DFT results

Q: What does r2SCAN+rVV10 give for the reaction Si-C + CH3OH → Si-OCH3 + H-C of one molecule with one Si-C bond in carbon-bridged OSG (SiCOH) with bridging CH₂:O = 1:3 (model Si₃₂C₁₆O₄₈H₃₂) (attack on Si bonded to 3 O and 1 C, cleaving one 1.86 Å bond to C that carries 2 H and 2 Si, at 108°, 111° and 114° to that bond, site chosen for low TS energy) (remark: not checked against measurements; the glass is a bond-switching model)?
A: The energy of the molecule beside the bond before it reacts (relative to the free gas and the empty glass) is -0.48 eV.